Computed values

* monoclinic Cd2 Cs4 S1 Se3 in Cm: PBEsol (remark: doubtful) mh* (harmonic average over directions) 1.516 m_0
* rhombohedral O6 Pb1 Sr2 Zr1 in R3: PBEsol (remark: doubtful) mh* (harmonic average over directions) 1.823 m_0